Computed values

1. HgPb3S4 (Pm-3m): SCAN (remark: doubtful: it includes the strain energy of another functional's geometry) PbS–HgS mixing energy (Fm$\bar{3}$m endmembers as reference) 24.17 meV atom⁻¹